First-principles data

Sc3Zr3Al2 (space group Pmmm) / DFT-r2SCAN / plasma frequency 2.31 eV / rms electron group velocity at E_F 2.29 ×10⁵ m/s / interconnect figure of merit ρλ 23.1 ×10⁻¹⁶ Ω m² / minimum plasma energy ħω_p 2.06 eV / maximum plasma frequency 2.48 eV / ρ_0λ along the best axis 19.4 ×10⁻¹⁶ Ω m²
CoFeNpP2 (space group I-4m2, no. 119) / DFT-r2SCAN / plasma frequency 2.34 eV / rms electron group velocity at E_F 3.10 ×10⁵ m/s / interconnect figure of merit ρλ 30.3 ×10⁻¹⁶ Ω m² / minimum plasma energy ħω_p 2.05 eV / maximum plasma frequency 2.47 eV / ρ_0λ along the best axis 27.7 ×10⁻¹⁶ Ω m²
ThSi2-type barium digermanide / DFT-r2SCAN / plasma frequency 2.73 eV / rms electron group velocity at E_F 4.60 ×10⁵ m/s / interconnect figure of merit ρλ 32.3 ×10⁻¹⁶ Ω m² / minimum plasma energy ħω_p 2.28 eV / maximum plasma frequency 2.94 eV / ρ_0λ along the best axis 28.4 ×10⁻¹⁶ Ω m²
Mn2Ni3Rh3 (space group Pmmm, no. 47) / DFT-r2SCAN / plasma frequency 3.66 eV / rms electron group velocity at E_F 2.72 ×10⁵ m/s / interconnect figure of merit ρλ 11.4 ×10⁻¹⁶ Ω m² / minimum plasma energy ħω_p 1.79 eV / maximum plasma frequency 4.40 eV / ρ_0λ along the best axis 7.98 ×10⁻¹⁶ Ω m²
CrRu5Ti6 (space group Immm, no. 71) / DFT-r2SCAN / plasma frequency 4.12 eV / rms electron group velocity at E_F 4.12 ×10⁵ m/s / interconnect figure of merit ρλ 14.5 ×10⁻¹⁶ Ω m² / minimum plasma energy ħω_p 3.97 eV / maximum plasma frequency 4.26 eV / ρ_0λ along the best axis 13.7 ×10⁻¹⁶ Ω m²
In3RuSi2Y3 (space group P-62m, no. 189) / DFT-r2SCAN / plasma frequency 2.29 eV / rms electron group velocity at E_F 3.74 ×10⁵ m/s / interconnect figure of merit ρλ 37.6 ×10⁻¹⁶ Ω m² / minimum plasma energy ħω_p 2.11 eV / maximum plasma frequency 2.61 eV / ρ_0λ along the best axis 28.5 ×10⁻¹⁶ Ω m²
CF3Sc3 (space group R-3, no. 148) / r2SCAN+rVV10 / plasma frequency 1.97 eV / rms electron group velocity at E_F 2.00 ×10⁵ m/s / interconnect figure of merit ρλ 27.6 ×10⁻¹⁶ Ω m² / minimum plasma energy ħω_p 0.73 eV / maximum plasma frequency 2.36 eV / ρ_0λ along the best axis 19.6 ×10⁻¹⁶ Ω m²
La4Zn2In (space group R-3m) / DFT-r2SCAN / plasma frequency 2.08 eV / rms electron group velocity at E_F 2.50 ×10⁵ m/s / interconnect figure of merit ρλ 31.1 ×10⁻¹⁶ Ω m² / minimum plasma energy ħω_p 1.85 eV / maximum plasma frequency 2.19 eV / ρ_0λ along the best axis 28.1 ×10⁻¹⁶ Ω m²
BPt6Y2 (space group R-3m, no. 166) / DFT-r2SCAN / plasma frequency 3.64 eV / rms electron group velocity at E_F 6.35 ×10⁵ m/s / interconnect figure of merit ρλ 24.9 ×10⁻¹⁶ Ω m² / minimum plasma energy ħω_p 3.22 eV / maximum plasma frequency 4.36 eV / ρ_0λ along the best axis 18.3 ×10⁻¹⁶ Ω m²
As2Ba2Bi (space group Cmmm, no. 65) / r2SCAN+rVV10 / plasma frequency 3.22 eV / rms electron group velocity at E_F 6.02 ×10⁵ m/s / interconnect figure of merit ρλ 31.3 ×10⁻¹⁶ Ω m² / minimum plasma energy ħω_p 2.76 eV / maximum plasma frequency 3.88 eV / ρ_0λ along the best axis 24.8 ×10⁻¹⁶ Ω m²
C3Hf6NO2 (space group C2/m, no. 12) / DFT-r2SCAN / plasma frequency 4.92 eV / rms electron group velocity at E_F 6.99 ×10⁵ m/s / interconnect figure of merit ρλ 15.1 ×10⁻¹⁶ Ω m² / minimum plasma energy ħω_p 3.72 eV / maximum plasma frequency 5.54 eV / ρ_0λ along the best axis 12.4 ×10⁻¹⁶ Ω m²
Ga3Rh4Y2Zn (space group P-4m2, no. 115) / DFT-r2SCAN / plasma frequency 3.79 eV / rms electron group velocity at E_F 4.62 ×10⁵ m/s / interconnect figure of merit ρλ 16.6 ×10⁻¹⁶ Ω m² / minimum plasma energy ħω_p 3.07 eV / maximum plasma frequency 4.10 eV / ρ_0λ along the best axis 14.1 ×10⁻¹⁶ Ω m²
IrLa2S (space group R-3m, no. 166) / r2SCAN+rVV10 / plasma frequency 3.58 eV / rms electron group velocity at E_F 4.62 ×10⁵ m/s / interconnect figure of merit ρλ 19.0 ×10⁻¹⁶ Ω m² / minimum plasma energy ħω_p 3.51 eV / maximum plasma frequency 3.72 eV / ρ_0λ along the best axis 16.0 ×10⁻¹⁶ Ω m²
Al5Ni2 (space group P63/mmc, no. 194) / DFT-r2SCAN / plasma frequency 3.81 eV / rms electron group velocity at E_F 4.34 ×10⁵ m/s / interconnect figure of merit ρλ 16.0 ×10⁻¹⁶ Ω m² / minimum plasma energy ħω_p 3.52 eV / maximum plasma frequency 3.94 eV / ρ_0λ along the best axis 15.4 ×10⁻¹⁶ Ω m²
VMn3Ga2C2 (space group P3m1) / DFT-r2SCAN / plasma frequency 2.06 eV / rms electron group velocity at E_F 2.80 ×10⁵ m/s / interconnect figure of merit ρλ 37.2 ×10⁻¹⁶ Ω m² / minimum plasma energy ħω_p 0.91 eV / maximum plasma frequency 2.44 eV / ρ_0λ along the best axis 26.9 ×10⁻¹⁶ Ω m²
AuCu2Pt (space group P4/mmm, no. 123) / DFT-r2SCAN / plasma frequency 6.55 eV / rms electron group velocity at E_F 9.25 ×10⁵ m/s / interconnect figure of merit ρλ 11.2 ×10⁻¹⁶ Ω m² / minimum plasma energy ħω_p 6.34 eV / maximum plasma frequency 6.93 eV / ρ_0λ along the best axis 9.98 ×10⁻¹⁶ Ω m²